DFT results

Calculations on trigonal In2CO (P3m1) with LAK (remark: doubtful: it includes the strain energy of another functional's geometry) yield a formation energy of -0.31 eV/atom.